According to r2SCAN+rVV10, perovskite SrTiO3 with 4 La for Sr and 4 Ga for Ti in 8 formula units (one quasi-random cell, stress-free, space group P1, pseudocubic axes a ≤ b ≤ c) (remark: this method missed its lab check; the cell is polar, so this may be a frozen ferroelectric's response; omits the quantum motion that keeps real SrTiO3 non-polar) has a polar soft-mode frequency ωSM along a of 129 cm^-1, a soft-mode frequency ωs in the b direction of 143 cm^-1, a soft TO mode frequency for E ∥ c of 129 cm^-1, a fractional soft-mode contribution to ε_ion along a of 0.25, a relative contribution of the soft mode to the lattice dielectric constant along b of 0.19 and a ratio of the soft-mode dielectric strength to the ionic permittivity along c of 0.20.
According to LDA, a periodic (110) heterostructure of rutile-structured TiO2 and SiO2 (1 and 3 cation planes in turn, stress-free, space group Pmc21, the ideal rutile cell's axes a ≤ b) (remark: the same calculation in r2SCAN+rVV10 missed its lab check; undoped rutile TiO2 comes out much too soft) has a polar soft-mode frequency ωSM along a of 381 cm^-1, a soft-mode frequency ωs in the b direction of 381 cm^-1, a soft TO mode frequency for E ∥ c of 62 cm^-1, a fractional soft-mode contribution to ε_ion along a of 0.25, a relative contribution of the soft mode to the lattice dielectric constant along b of 0.25 and a ratio of the soft-mode dielectric strength to the ionic permittivity along c of 0.19.
At the r2SCAN+rVV10 level, (La, Na) co-doped Ruddlesden-Popper Sr2TiO4 (1 La and 1 Na on Sr sites per 4 formula units) (lowest arrangement found, stress-free, space group Cm, the ideal Ruddlesden-Popper cell's axes a ≤ b) (remark: this method missed its lab check; the cell is polar, so this may be a frozen ferroelectric's response) shows a polar soft-mode frequency ωSM along a of 41 cm^-1, a soft-mode frequency ωs in the b direction of 48 cm^-1, a soft TO mode frequency for E ∥ c of 221 cm^-1, a fractional soft-mode contribution to ε_ion along a of 0.38, a relative contribution of the soft mode to the lattice dielectric constant along b of 0.29 and a ratio of the soft-mode dielectric strength to the ionic permittivity along c of 0.12.
At the LDA level, perovskite CaTiO3 with 3 Ti replaced by Zr in a supercell of 8 formula units (one quasirandom arrangement, vanishing stress tensor, sp. gr. P1, pseudocubic directions labeled so that a ≤ b ≤ c) (remark: the same calculation in r2SCAN+rVV10 missed its lab check; the cell is polar, so this may be a frozen ferroelectric's response) shows a polar soft-mode frequency ωSM along a of 75 cm^-1, a soft-mode frequency ωs in the b direction of 89 cm^-1, a soft TO mode frequency for E ∥ c of 205 cm^-1, a fractional soft-mode contribution to ε_ion along a of 0.11, a relative contribution of the soft mode to the lattice dielectric constant along b of 0.44 and a ratio of the soft-mode dielectric strength to the ionic permittivity along c of 0.12.
According to r2SCAN+rVV10, rutile TiO2 with 1 Ti replaced by Mg and 1 oxygen vacancy in a supercell of 8 formula units (coherent epitaxial (101) film on SnO2, most stable of the arrangements tested, P1 structure, in the ideal rutile frame) (remark: this method missed its lab check; for one orientation of the dopants; the cell is polar, so this may be a frozen ferroelectric's response; r2SCAN+rVV10 missed a lab check of how strain shifts anatase's soft mode; undoped rutile TiO2 comes out much too soft) has a polar soft-mode frequency ωSM along a of 79 cm^-1, a soft-mode frequency ωs in the b direction of 91 cm^-1, a soft TO mode frequency for E ∥ c of 79 cm^-1, a fractional soft-mode contribution to ε_ion along a of 0.30, a relative contribution of the soft mode to the lattice dielectric constant along b of 0.12 and a ratio of the soft-mode dielectric strength to the ionic permittivity along c of 0.59.
At the LDA level, SrHfO3 (perovskite, 8 f.u.) with 1 Y-for-Hf and 1 Ta-for-Hf substitutions (most stable configuration found, fully relaxed, P-1 symmetry, pseudocubic a ≤ b ≤ c) (remark: the same calculation in r2SCAN+rVV10 missed its lab check) shows a polar soft-mode frequency ωSM along a of 128 cm^-1, a soft-mode frequency ωs in the b direction of 191 cm^-1, a soft TO mode frequency for E ∥ c of 210 cm^-1, a fractional soft-mode contribution to ε_ion along a of 0.17, a relative contribution of the soft mode to the lattice dielectric constant along b of 0.14 and a ratio of the soft-mode dielectric strength to the ionic permittivity along c of 0.19.
At the r2SCAN+rVV10 level, perovskite BaTiO3 with 1 Mg for Ti and 2 Ta for Ti in 8 formula units (lowest arrangement found, stress-free, space group Cm, pseudocubic axes a ≤ b ≤ c) (remark: this method missed its lab check; the cell is polar, so this may be a frozen ferroelectric's response) shows a polar soft-mode frequency ωSM along a of 114 cm^-1, a soft-mode frequency ωs in the b direction of 89 cm^-1, a soft TO mode frequency for E ∥ c of 89 cm^-1, a fractional soft-mode contribution to ε_ion along a of 0.42, a relative contribution of the soft mode to the lattice dielectric constant along b of 0.16 and a ratio of the soft-mode dielectric strength to the ionic permittivity along c of 0.16.
At the r2SCAN+rVV10 level, a periodic (001) heterostructure of rutile-structured TiO2 and HfO2 (sublayers of 2 and 1 cation planes, stress-free P21/c structure, axes as in undistorted rutile, ordered a ≤ b) (remark: this method missed its lab check; the rutile cell can't hold a distortion that may lower it; functionals give different space groups; undoped rutile TiO2 comes out much too soft) shows a polar soft-mode frequency ωSM along a of 155 cm^-1, a soft-mode frequency ωs in the b direction of 149 cm^-1, a soft TO mode frequency for E ∥ c of 189 cm^-1, a fractional soft-mode contribution to ε_ion along a of 0.78, a relative contribution of the soft mode to the lattice dielectric constant along b of 0.80 and a ratio of the soft-mode dielectric strength to the ionic permittivity along c of 0.68.
According to PBEsol, NdGaO3 perovskite (Pnma, stress-free, axes apc ≤ bpc ≤ cpc) (remark: the same calculation in r2SCAN+rVV10 missed its lab check) has a polar soft-mode frequency ωSM along a of 178 cm^-1, a soft-mode frequency ωs in the b direction of 174 cm^-1, a soft TO mode frequency for E ∥ c of 174 cm^-1, a fractional soft-mode contribution to ε_ion along a of 0.28, a relative contribution of the soft mode to the lattice dielectric constant along b of 0.12 and a ratio of the soft-mode dielectric strength to the ionic permittivity along c of 0.12.
According to LDA, perovskite SrTiO3 with 4 Sr replaced by Ca in a supercell of 8 formula units (epitaxial (001) film, in-plane biaxial strain of +3%, single quasirandom supercell in space group Pm, a ≤ b in pseudocubic notation) (remark: the same calculation in r2SCAN+rVV10 missed its lab check; the perovskite cell's tilts and polarity may come from its cation order; for one orientation of the dopants; the cell is polar, so this may be a frozen ferroelectric's response; r2SCAN+rVV10 missed a lab check of how strain shifts anatase's soft mode; omits the quantum motion that keeps real SrTiO3 non-polar) has a polar soft-mode frequency ωSM along a of 163 cm^-1, a soft-mode frequency ωs in the b direction of 70 cm^-1, a soft TO mode frequency for E ∥ c of 105 cm^-1, a fractional soft-mode contribution to ε_ion along a of 0.12, a relative contribution of the soft mode to the lattice dielectric constant along b of 0.39 and a ratio of the soft-mode dielectric strength to the ionic permittivity along c of 0.15.
At the r2SCAN+rVV10 level, a periodic (101) heterostructure of rutile-structured TiO2 and GeO2 (1 + 1 cation layers per period, relaxed at zero stress, P21/c, referred to the ideal rutile unit cell axes) (remark: this method missed its lab check; undoped rutile TiO2 comes out much too soft) shows a polar soft-mode frequency ωSM along a of 75 cm^-1, a soft-mode frequency ωs in the b direction of 74 cm^-1, a soft TO mode frequency for E ∥ c of 75 cm^-1, a fractional soft-mode contribution to ε_ion along a of 0.83, a relative contribution of the soft mode to the lattice dielectric constant along b of 0.79 and a ratio of the soft-mode dielectric strength to the ionic permittivity along c of 0.23.
At the LDA level, CaZrO3 perovskite ((111) epilayer with 0% biaxial strain, sp. gr. P21/c, pseudocubic a ≤ b ≤ c) (remark: the same calculation in r2SCAN+rVV10 missed its lab check; r2SCAN+rVV10 missed a lab check of how strain shifts anatase's soft mode) shows a polar soft-mode frequency ωSM along a of 80 cm^-1, a soft-mode frequency ωs in the b direction of 174 cm^-1, a soft TO mode frequency for E ∥ c of 174 cm^-1, a fractional soft-mode contribution to ε_ion along a of 0.69, a relative contribution of the soft mode to the lattice dielectric constant along b of 0.16 and a ratio of the soft-mode dielectric strength to the ionic permittivity along c of 0.16.
According to r2SCAN+rVV10, perovskite SrTiO3 with 3 Sr replaced by Ba in a supercell of 4 formula units (lowest-energy configuration found, zero stress, space group Pm, pseudocubic axes with a ≤ b ≤ c) (remark: this method missed its lab check; a lower form of the perovskite cell exists; the cell is polar, so this may be a frozen ferroelectric's response; omits the quantum motion that keeps real SrTiO3 non-polar) has a polar soft-mode frequency ωSM along a of 167 cm^-1, a soft-mode frequency ωs in the b direction of 168 cm^-1, a soft TO mode frequency for E ∥ c of 168 cm^-1, a fractional soft-mode contribution to ε_ion along a of 0.46, a relative contribution of the soft mode to the lattice dielectric constant along b of 0.20 and a ratio of the soft-mode dielectric strength to the ionic permittivity along c of 0.20.
According to PBEsol, rutile TiO2 with 2 Ti replaced by Y and 1 oxygen vacancy in a supercell of 8 formula units (Imm2 configuration, lowest in energy of those found, (110) film with biaxial strain η = 0%, axes in the ideal rutile setting, b ≥ a) (remark: the same calculation in r2SCAN+rVV10 missed its lab check; for one orientation of the dopants; r2SCAN+rVV10 missed a lab check of how strain shifts anatase's soft mode; undoped rutile TiO2 comes out much too soft) has a polar soft-mode frequency ωSM along a of 244 cm^-1, a soft-mode frequency ωs in the b direction of 244 cm^-1, a soft TO mode frequency for E ∥ c of 120 cm^-1, a fractional soft-mode contribution to ε_ion along a of 0.32, a relative contribution of the soft mode to the lattice dielectric constant along b of 0.32 and a ratio of the soft-mode dielectric strength to the ionic permittivity along c of 0.27.
At the LDA level, rutile TiO2 with 4 Ti replaced by In and 2 oxygen vacancies in a supercell of 8 formula units (lowest arrangement found, stress-free, space group Imma, the ideal rutile cell's axes a ≤ b) (remark: the same calculation in r2SCAN+rVV10 missed its lab check; the rutile cell is probably only metastable; undoped rutile TiO2 comes out much too soft) shows a polar soft-mode frequency ωSM along a of 146 cm^-1, a soft-mode frequency ωs in the b direction of 146 cm^-1, a soft TO mode frequency for E ∥ c of 88 cm^-1, a fractional soft-mode contribution to ε_ion along a of 0.18, a relative contribution of the soft mode to the lattice dielectric constant along b of 0.18 and a ratio of the soft-mode dielectric strength to the ionic permittivity along c of 0.20.
At the r2SCAN+rVV10 level, a periodic (100) heterostructure of rutile-structured TiO2 and ZrO2 (P2 structure, 5/1 cation layers per period, no external stress, axes as in undistorted rutile) (remark: this method missed its lab check; the rutile cell can't hold a distortion that may lower it; functionals disagree on how polar it is; the cell is polar, so this may be a frozen ferroelectric's response; undoped rutile TiO2 comes out much too soft) shows a polar soft-mode frequency ωSM along a of 136 cm^-1, a soft-mode frequency ωs in the b direction of 136 cm^-1, a soft TO mode frequency for E ∥ c of 84 cm^-1, a fractional soft-mode contribution to ε_ion along a of 0.15, a relative contribution of the soft mode to the lattice dielectric constant along b of 0.61 and a ratio of the soft-mode dielectric strength to the ionic permittivity along c of 0.54.
According to LDA, anatase-type TiO2 ((001) film strained 50% of the way to the lattice of CaRuO3, space group I41/amd, the ideal anatase cell's axes a ≤ b) (remark: the same calculation in r2SCAN+rVV10 missed its lab check; r2SCAN+rVV10 missed a lab check of how strain shifts anatase's soft mode) has a polar soft-mode frequency ωSM along a of 234 cm^-1, a soft-mode frequency ωs in the b direction of 234 cm^-1, a soft TO mode frequency for E ∥ c of 349 cm^-1, a fractional soft-mode contribution to ε_ion along a of 0.79, a relative contribution of the soft mode to the lattice dielectric constant along b of 0.79 and a ratio of the soft-mode dielectric strength to the ionic permittivity along c of 1.
At the PBEsol level, anatase TiO2 with 2 Sc for Ti and 1 O vacancy in 24 formula units (lowest arrangement found, stress-free, space group Pmm2, the ideal anatase cell's axes a ≤ b) (remark: the same calculation in r2SCAN+rVV10 missed its lab check) shows a polar soft-mode frequency ωSM along a of 118 cm^-1, a soft-mode frequency ωs in the b direction of 239 cm^-1, a soft TO mode frequency for E ∥ c of 313 cm^-1, a fractional soft-mode contribution to ε_ion along a of 0.10, a relative contribution of the soft mode to the lattice dielectric constant along b of 0.45 and a ratio of the soft-mode dielectric strength to the ionic permittivity along c of 0.44.
According to r2SCAN+rVV10, rock-salt MgO with 1 Be for Mg in 16 formula units (stress-free, space group R3m, pseudocubic axes a ≤ b ≤ c) (remark: this method missed its lab check) has a polar soft-mode frequency ωSM along a of 414 cm^-1, a soft-mode frequency ωs in the b direction of 414 cm^-1, a soft TO mode frequency for E ∥ c of 414 cm^-1, a fractional soft-mode contribution to ε_ion along a of 0.26, a relative contribution of the soft mode to the lattice dielectric constant along b of 0.26 and a ratio of the soft-mode dielectric strength to the ionic permittivity along c of 0.26.
At the r2SCAN+rVV10 level, rutile TiO2 with 1 Al for Ti and 1 F for O in 8 formula units (lowest arrangement found, (101) film clamped to the lattice of MoO2, space group P1, the ideal rutile cell's axes) (remark: this method missed its lab check; functionals disagree on how polar it is; for one orientation of the dopants; the cell is polar, so this may be a frozen ferroelectric's response; r2SCAN+rVV10 missed a lab check of how strain shifts anatase's soft mode; undoped rutile TiO2 comes out much too soft) shows a polar soft-mode frequency ωSM along a of 61 cm^-1, a soft-mode frequency ωs in the b direction of 61 cm^-1, a soft TO mode frequency for E ∥ c of 81 cm^-1, a fractional soft-mode contribution to ε_ion along a of 0.11, a relative contribution of the soft mode to the lattice dielectric constant along b of 0.69 and a ratio of the soft-mode dielectric strength to the ionic permittivity along c of 0.44.
At the PBEsol level, perovskite BaTiO3 with 3 Ba replaced by Ca in a supercell of 8 formula units (1 SQS, SG Pmm2, stress = 0, pseudocubic a ≤ b ≤ c) (remark: the same calculation in r2SCAN+rVV10 missed its lab check; the perovskite cell's tilts and polarity may come from its cation order; the cell is polar, so this may be a frozen ferroelectric's response) shows a polar soft-mode frequency ωSM along a of 112 cm^-1, a soft-mode frequency ωs in the b direction of 96 cm^-1, a soft TO mode frequency for E ∥ c of 171 cm^-1, a fractional soft-mode contribution to ε_ion along a of 0.14, a relative contribution of the soft mode to the lattice dielectric constant along b of 0.28 and a ratio of the soft-mode dielectric strength to the ionic permittivity along c of 0.40.
According to LDA, perovskite BaTiO3 with 2 Ti replaced by Sn in a supercell of 8 formula units (solid solution modeled by a single SQS, zero applied stress, Cm space group, a ≤ b ≤ c in pseudocubic notation) (remark: the same calculation in r2SCAN+rVV10 missed its lab check; the cell is polar, so this may be a frozen ferroelectric's response) has a polar soft-mode frequency ωSM along a of 137 cm^-1, a soft-mode frequency ωs in the b direction of 137 cm^-1, a soft TO mode frequency for E ∥ c of 135 cm^-1, a fractional soft-mode contribution to ε_ion along a of 0.21, a relative contribution of the soft mode to the lattice dielectric constant along b of 0.21 and a ratio of the soft-mode dielectric strength to the ionic permittivity along c of 0.11.
According to PBEsol, rutile TiO2 with 1 Mg for Ti and 1 O vacancy in 8 formula units (lowest arrangement found, (001) film at 0% biaxial strain, space group Cm, the ideal rutile cell's axes a ≤ b) (remark: the same calculation in r2SCAN+rVV10 missed its lab check; the cell is polar, so this may be a frozen ferroelectric's response; r2SCAN+rVV10 missed a lab check of how strain shifts anatase's soft mode; undoped rutile TiO2 comes out much too soft) has a polar soft-mode frequency ωSM along a of 33 cm^-1, a soft-mode frequency ωs in the b direction of 33 cm^-1, a soft TO mode frequency for E ∥ c of 88 cm^-1, a fractional soft-mode contribution to ε_ion along a of 0.21, a relative contribution of the soft mode to the lattice dielectric constant along b of 0.21 and a ratio of the soft-mode dielectric strength to the ionic permittivity along c of 0.30.
At the PBEsol level, a (001)-oriented rock-salt MgO/CaO superlattice (2/2 cation monolayers per period, no external stress, P4/nmm phase, a ≤ b in pseudocubic notation) (remark: the same calculation in r2SCAN+rVV10 missed its lab check) shows a polar soft-mode frequency ωSM along a of 124 cm^-1, a soft-mode frequency ωs in the b direction of 124 cm^-1, a soft TO mode frequency for E ∥ c of 283 cm^-1, a fractional soft-mode contribution to ε_ion along a of 0.89, a relative contribution of the soft mode to the lattice dielectric constant along b of 0.89 and a ratio of the soft-mode dielectric strength to the ionic permittivity along c of 0.34.
According to PBEsol, SrTiO3 perovskite (1 In replacing Ti, 1 H interstitial, 8-f.u. cell) (most stable configuration found, fully relaxed, P1 symmetry, pseudocubic a ≤ b ≤ c) (remark: the same calculation in r2SCAN+rVV10 missed its lab check; the cell is polar, so this may be a frozen ferroelectric's response; omits the quantum motion that keeps real SrTiO3 non-polar) has a polar soft-mode frequency ωSM along a of 117 cm^-1, a soft-mode frequency ωs in the b direction of 78 cm^-1, a soft TO mode frequency for E ∥ c of 233 cm^-1, a fractional soft-mode contribution to ε_ion along a of 0.16, a relative contribution of the soft mode to the lattice dielectric constant along b of 0.12 and a ratio of the soft-mode dielectric strength to the ionic permittivity along c of 0.11.
At the PBEsol level, rutile TiO2 with 1 Ti replaced by Y and 1 by P in a supercell of 8 formula units (minimum-energy configuration among those examined, no residual stress, sp. gr. P1, rutile parent-cell axes (a ≤ b)) (remark: the same calculation in r2SCAN+rVV10 missed its lab check; the cell is polar, so this may be a frozen ferroelectric's response; undoped rutile TiO2 comes out much too soft) shows a polar soft-mode frequency ωSM along a of 84 cm^-1, a soft-mode frequency ωs in the b direction of 84 cm^-1, a soft TO mode frequency for E ∥ c of 185 cm^-1, a fractional soft-mode contribution to ε_ion along a of 0.11, a relative contribution of the soft mode to the lattice dielectric constant along b of 0.16 and a ratio of the soft-mode dielectric strength to the ionic permittivity along c of 0.22.
At the LDA level, Sn-doped rutile TiO2 (1 Sn replacing Ti in 8 formula units) (pseudomorphic (101) film on RuO2, P-1 phase, ideal rutile frame) (remark: the same calculation in r2SCAN+rVV10 missed its lab check; functionals disagree on whether it's polar; for one orientation of the dopants; r2SCAN+rVV10 missed a lab check of how strain shifts anatase's soft mode; undoped rutile TiO2 comes out much too soft) shows a polar soft-mode frequency ωSM along a of 47 cm^-1, a soft-mode frequency ωs in the b direction of 47 cm^-1, a soft TO mode frequency for E ∥ c of 47 cm^-1, a fractional soft-mode contribution to ε_ion along a of 0.63, a relative contribution of the soft mode to the lattice dielectric constant along b of 0.46 and a ratio of the soft-mode dielectric strength to the ionic permittivity along c of 0.12.
According to PBEsol, BaZrO3 perovskite ((111) epilayer with 0% biaxial strain, sp. gr. P-1, pseudocubic a ≤ b ≤ c) (remark: the same calculation in r2SCAN+rVV10 missed its lab check; its symmetry isn't settled; r2SCAN+rVV10 missed a lab check of how strain shifts anatase's soft mode) has a polar soft-mode frequency ωSM along a of 103 cm^-1, a soft-mode frequency ωs in the b direction of 103 cm^-1, a soft TO mode frequency for E ∥ c of 113 cm^-1, a fractional soft-mode contribution to ε_ion along a of 0.11, a relative contribution of the soft mode to the lattice dielectric constant along b of 0.42 and a ratio of the soft-mode dielectric strength to the ionic permittivity along c of 0.45.
At the r2SCAN+rVV10 level, perovskite SrTiO3 with 2 substitutional La_Sr and 1 V_Sr in 8 formula units (most stable configuration found, fully relaxed, P-4m2 symmetry, pseudocubic a ≤ b ≤ c) (remark: this method missed its lab check; omits the quantum motion that keeps real SrTiO3 non-polar) shows a polar soft-mode frequency ωSM along a of 32 cm^-1, a soft-mode frequency ωs in the b direction of 32 cm^-1, a soft TO mode frequency for E ∥ c of 55 cm^-1, a fractional soft-mode contribution to ε_ion along a of 0.24, a relative contribution of the soft mode to the lattice dielectric constant along b of 0.24 and a ratio of the soft-mode dielectric strength to the ionic permittivity along c of 0.50.
According to PBEsol, perovskite SrHfO3 with 1 Sc for Hf and 1 F for O in 8 formula units (lowest arrangement found, stress-free, space group P1, pseudocubic axes a ≤ b ≤ c) (remark: the same calculation in r2SCAN+rVV10 missed its lab check) has a polar soft-mode frequency ωSM along a of 135 cm^-1, a soft-mode frequency ωs in the b direction of 127 cm^-1, a soft TO mode frequency for E ∥ c of 194 cm^-1, a fractional soft-mode contribution to ε_ion along a of 0.11, a relative contribution of the soft mode to the lattice dielectric constant along b of 0.11 and a ratio of the soft-mode dielectric strength to the ionic permittivity along c of 0.11.
According to LDA, RP Sr2TiO4 (I4/mmm space group, no applied stress, a ≤ b in the frame of the ideal RP cell) (remark: the same calculation in r2SCAN+rVV10 missed its lab check) has a polar soft-mode frequency ωSM along a of 138 cm^-1, a soft-mode frequency ωs in the b direction of 138 cm^-1, a soft TO mode frequency for E ∥ c of 224 cm^-1, a fractional soft-mode contribution to ε_ion along a of 0.72, a relative contribution of the soft mode to the lattice dielectric constant along b of 0.72 and a ratio of the soft-mode dielectric strength to the ionic permittivity along c of 0.31.
At the r2SCAN+rVV10 level, anatase-type TiO2 ((100) film at +0.5% biaxial strain, space group Imma, the ideal anatase cell's axes) (remark: this method missed its lab check; r2SCAN+rVV10 missed a lab check of how strain shifts anatase's soft mode) shows a polar soft-mode frequency ωSM along a of 249 cm^-1, a soft-mode frequency ωs in the b direction of 227 cm^-1, a soft TO mode frequency for E ∥ c of 336 cm^-1, a fractional soft-mode contribution to ε_ion along a of 0.80, a relative contribution of the soft mode to the lattice dielectric constant along b of 0.85 and a ratio of the soft-mode dielectric strength to the ionic permittivity along c of 1.